DFT (r2SCAN) run on rhombohedral O₇Pd₃Zn (R3̄), temperature: 300 finished: r2SCAN-BTE phonon thermal conductivity at 300 K, maximised over all directions = 51.76 W/m·K, κ_L (avg., isotopically pure, 300 K, r2SCAN-BTE) = 38.87 W/m·K, four-phonon contribution to the total scattering rate of heat-carrying phonons at 300 K (BTE, r2SCAN) = 6.0 %, Λ at κ_cum/κ_L = 0.5 (r2SCAN phonon BTE, 300 K) = 252.0 nm, BTE-calculated LTC along the a axis at 300 K using r2SCAN = 51.76 W/m·K, lattice thermal conductivity along the b axis at 300 K (BTE, r2SCAN) = 51.76 W/m·K
DFT (r2SCAN) run on tetragonal GaLuO₇SbY (P4₁22) finished: incompressibility = 192 GPa
DFT (r2SCAN) run on trigonal Al₂Cu₃ (P3̄m1) finished: incompressibility = 125 GPa
HSEsol run on rhombohedral Bi₃LuO₆ (R3) finished: formation enthalpy = -1.75 eV/atom
DFT (r2SCAN) run on triclinic Y₂Ti₂O₇ (yttrium dititanate) (P1̄) (remark: without LO-TO splitting) finished: highest optical phonon frequency at Γ = 819 cm-1
DFT (r2SCAN) run on tetragonal Al₂BeN₄Si (I4̄) finished: ε_∞ (r2SCAN) = 4.27
r2SCAN+rVV10 run on orthorhombic Cs₂PtTe₂ (100) (Immm) finished: surface energy γ = 0.45 J m⁻²
r2SCAN+U run on tetragonal BiNiO₄ (I4₁md) finished: incompressibility = 146 GPa